TlInSe (thallium indium selenide), (100)-cut slab, about 11 Å thick (on the ordered crystal's own axes) / DFT (LDA) / density of states N(E) averaged over approximately E_F ± 0.2 eV 0.148 states/eV per atom
ordered PbS0.625Se0.375 in Cm / DFT-PBEsol / B_0 57 GPa